[PBEsol] TaLiP₃O₁₀H in C2: mean distance from the Ta site to its 6 nearest neighbours = 2.091 Å